An O atom (bonded to 2 In, 1 Ga and 1 Zn; 2.63 Å from the defect) at an O vacancy holding one H (charge +1; as H on metal; the missing O was bonded to 2 In and 2 Zn; nearest metals In at 2.0 Å, Zn at 2.2 Å, In at 2.2 Å, Zn at 2.3 Å and Ga at 3.4 Å) in low-density non-crystalline InGaZnO4 (mass density 5.24 g/cm³) was studied in r2SCAN (remark: not checked against measurements; a learned potential made the glass; without the cell's charged background, about 0.2 eV higher per unit of positive charge; with the core hole its sign may differ), where its initial-state O 1s core-level binding energy shift relative to the O average in the defect-free film equals 0.23 eV and its initial-state O 1s core-level binding energy shift relative to the same atom in the defect-free structure equals 0.36 eV.